DFT results

Formula	System	Theory	Smallest bond length between C of the adsorbate and Ir of the surface [angstrom]	Longest carbon-carbon bond length in the adsorbate [angstrom]
chd adsorbed on Ir(111) precovered with 2.5 Me-amd per nm²	1.61 nm² cell, Me-amd: N,N'-dimethylacetamidinate, chd: 1,3-cyclohexadiene	rev-vdW-DF2	2.14	1.53